DFT results

Crystal  Symmetry  Case  Functional  Remark  Result
amorphous-phase GeS2  -  reaction S-S + NH3 → S-NH2 + H-S of one molecule with one S-S bond, avg. over 3 typical bond sites  PBE0-D3(BJ) on r2SCAN+rVV10 geometries  the same calculation in r2SCAN+rVV10 missed its lab check on reaction energies; a learned potential made the glass; many such bonds gave no path; at some sites it includes a lasting rearrangement of the glass  ΔEr with respect to the isolated gas molecule and the empty glass host (exothermic if < 0) 0.34 eV
aqueous conversion of [Ca(C2H7O7P2)(H2O)5]⁺ (distorted pentagonal bipyramidal, singlet, ligand bound by 2 phosphoryl O, protonated at alcohol O and phosphoryl O ×3) to [Ca(C2H7O7P2)(H2O)6]⁺ (capped trigonal prismatic, singlet, ligand bound by 1 phosphoryl O, protonated at alcohol O and phosphoryl O ×3)  -  balanced by liquid water; ligand, in any protonation state: 1-hydroxyethane-1,1-diphosphonate  r2SCAN-D4/SMD//B3LYP-D4 with no outer waters  not checked against measurements  standard-state Gibbs free energy change (25 °C) 8.5 kJ/mol
bare (10-10) β-Si3N4  -  surface Si atom (bonded to 3 N, and to Cl of the adsorbate; 0.4 Å above the adsorbate-free surface's top heavy atom) beside reacted HCl (split into Cl (on Si) and H (on N)), coverage = 0.76/nm2  r2SCAN on r2SCAN+rVV10 geometries  other products may be lower  Si Bader charge (ground state) 3.06 e; atoms-in-molecules (AIM) charge on Si with the core vacancy present and its charge counted 2.92 e
copper (111) after deposition of 9.1 Cl per nm² onto the bare surface  -  one impact of a neutral 15 eV Ar atom, incident along the normal, aimed at a point 0.1 Å from the highest atom, which is Cl, on a line that passes 0.11 Å from Cl 1.6 Å above the top and 1.10 Å from Cu 0.4 Å below the top, slab at 0 K, depths below the host's highest atom, negative above it  r2SCAN molecular dynamics  one trajectory, not a mean  depth of the projectile at t = 92 fs -3.64 Å; depth of the projectile at t = 118.8 fs -4.23 Å
all-amorphous Hf0.5Zr0.5O2-on-SiO2 stack  -  O atom (bonded to 1 H at 0.97 Å and 3 Hf at 2.15 to 2.35 Å; bonded to the added H; 4.4 Å into the amorphous Hf0.5Zr0.5O2 from the interface) at interstitial H (charge +1; 4.6 Å into the amorphous Hf0.5Zr0.5O2 from the interface) in a stack  HSE  one small model of the interface  O IAO charge (ground state) -0.72 e
wurtzite AlN  P63mc  As on N's site, net spin 2 μB at charge +2 and 1 μB at charge +1  DD-r2SCAN  the spin is unsure; such values missed their lab check  spectral width of the emission at T = 0 K (e⁻ capture, initial q = +2) 0.51 eV
bare W(110) surface  -  Co atom (in C5H5Co; bonded to 5 C, and to 4 W of the surface) of the adsorbed product of the step Co(C5H5)(CO)* → Co(C5H5)* + CO* (earlier: CoCp(CO)2 dissociates at its bond to CO), coverage = 0.88/nm2  PBEsol ΔSCF on r2SCAN+rVV10 geometries  its lab check passed, but had no case like this; its calibration, in a metal, may not carry over; the product may have lower forms; less sure for a transition metal in a compound  binding energy of the Co 2p3/2 photoemission line (zero at the Fermi level, calibrated using one measured line) 778.78 eV
interstitial H near the Ge(001)/GeO2 interface  -  5.0 Å deep in the amorphous GeO2 measured from interface #1, number of O bonds 1 for charge +1 e and 1 for charge -1 e  HSE  one site in one model; the H stays a proton, with its electrons on the stack's own atoms  total spin moment in charge state -1 0.00 μB; shortest bond distance from the H atom, to a neighbouring O, charge state -1 0.975 Å; atomic charge of H in the intrinsic atomic orbital basis, charge state -1 0.36 e
the aqueous cleavage of the Si-H bond of SiH-H on an edge of a ten-atom cage cut from silicon and capped with H, as on a (100) face (a cluster model of silicon) by NH2O⁻  -  3 further explicit waters, etchant at 1 mol/L, associative path  PBE0-D3(BJ)/SMD//B3LYP-D4  this method missed its lab check; in ωB97M-V/SMD it lies below a neighboring minimum, so is no barrier from that side  free energy of the Si–O bond-forming transition state TS1 relative to the isolated reactants at 25 °C 33.8 kJ/mol
wurtzite ZnO  -  Bi(Zn), spin magnetic moments of 0 and 1 μB in charge states +3 and +2, respectively  r²SCAN  one charge would lose its carrier to a band  mass-weighted displacement ΔQ between charge states +3 and +2 5.76 amu^½ Å; maximum atomic displacement between charge states +3 and +2 0.60 Å
rhombohedral perovskite LaAlO3  -  Au(La)  DD-RSH-CAM  -  nearest-neighbor Au-O distance (charge state -2) 2.56 Å; off-center displacement of Au (charge state -2) 0.02 Å; nearest-neighbor Au-O distance (charge state -3) 2.74 Å; off-center displacement of Au (charge state -3) 0.01 Å; nearest-neighbor Au-O distance (charge state -4) 2.82 Å; off-center displacement of Au (charge state -4) 0.02 Å
GaN(10-10) carrying 6.1 × 10¹⁴ HF cm⁻² on a termination of one NH2 per top Ga and one H per top N  -  removal of one surface atom as NH3(g), periodic surface cell, 0.99 nm² in area  r2SCAN+rVV10  not checked against measurements; an upper bound  energy required for removal at the least strongly held site found, any ligands being taken from the surface 0.58 eV
aqueous reaction of water with the SiGe model cluster Ge(SiH3)3-OH that breaks the Ge–O bond  -  3 additional explicit water molecules, pure water, associative pathway, not the lowest one found  ωB97M-V/C-PCM//B3LYP-D4  this method missed its lab check  effective activation Gibbs energy at 25 °C (maximum rise above the lowest preceding minimum, reactants included) 110.8 kJ/mol
bare NiSi(010), in the setting Pnma, whose b is the shortest axis  -  F atom (bonded to Si; one of 2 alike) of intact adsorbed SiF2, coverage 0.89 per nm²  PBEsol ΔSCF on r2SCAN+rVV10 geometries  its lab check passed, but had no case like this; the thin slab distorts; the surface is metastable, as it has a lower form; at best metastable, as a reacted form is lower  binding energy of the F 1s photoemission line (zero at the Fermi level, calibrated using one measured line) 685.60 eV
amorphous 3:1:2 indium-gallium-zinc oxide  -  In atom (bonded to 5 O; 3.23 Å from the defect) at an O vacancy holding two H (charge 0; as two H on metals; the missing O was bonded to 1 In and 2 Zn; nearest metals Zn at 2.0 Å, In at 2.0 Å, Zn at 2.3 Å, In at 3.2 Å and Ga at 3.5 Å)  HSE06 on r2SCAN geometries  such values missed their lab check, which had only other elements; a learned potential made the glass  ¹¹⁵In NQCC (C_Q) -178 MHz
fluorinated β-Ga2O3(010), with 11.6 F per nm²  -  ligand transfer F* + SiBr(CH3)3 → Br* + SiF(CH3)3, which hands Br to a top Ga atom (originally bonded to 3 F and 2 O), 1.37 nm² cell  rev-vdW-DF2//r2SCAN+rVV10  not checked against measurements; the ligand ends on another atom; the surface is metastable, as it has a lower form  energy of reaction between the separated reactants and the separated products -0.87 eV; energy of the desorbed gaseous product relative to its adsorbed state 0.35 eV